1. MnRh2Al3 (space group P4/mmm), +1.5% biaxial strain in the (001) plane, other dimensions held: r2SCAN meta-GGA magnetic moment 0.5 Bohr magnetons per atom
2. Y$_{3}$RhGa$_{3}$Si$_{2}$ (space group P$\bar{6}$2m): HSE06 hybrid DFT (remark: without LO-TO splitting) highest Γ-point phonon frequency 314 cm-1
3. Pb2Sn2SeSTe2 (space group P2/m): DFT-LDA (remark: doubtful: it includes the strain energy of another functional's geometry) E$_{mix}$ (ref. PbSnSeTe and PbSnSTe, both P2/m) 5.874 meV/atom
4. W2TiC3 (space group I4/mmm): DFT (PBEsol) (remark: without LO-TO splitting) highest Γ-point phonon frequency 742 cm-1
5. Na$_{3}$TeO$_{4}$Cl (space group P$\bar{4}$3m): MACE-MPA-0 (machine-learned potential) isotropic shear modulus μ (Hill approximation) 6.29 GPa, Hill Young's modulus E$_{H}$ 17.58 GPa, second-order elastic constant C$_{11}$ 42.97 GPa, second-order elastic constant C$_{12}$ 21.66 GPa, second-order elastic constant C$_{44}$ 4.35 GPa, ν (Hill average) 0.398
6. In2Al3N4Sb (space group Cm): r2SCAN-L mean density of states in a window of roughly ±0.2 eV centred on E$_{F}$ 0.160 states/eV per atom
7. TiIr$_{3}$O$_{8}$ (space group R$\bar{3}$): r2SCAN meta-GGA 300 K lattice-scattering resistivity in the basal plane 39.39 μΩ-cm, phonon resistivity ρ$_{ph}$ parallel to c at T = 300 K 81.74 μΩ-cm, total EPC strength λ 0.360, electronic mean free path at T = 300 K 4.187 nm
8. SrPdH4 (space group Immm), +4.5% shear strain between [001] and [100]: HSEsol calculated smallest direct gap 3.154 eV, energy relative to the unstrained structure 0.845 meV/atom, shear stress 0.505 GPa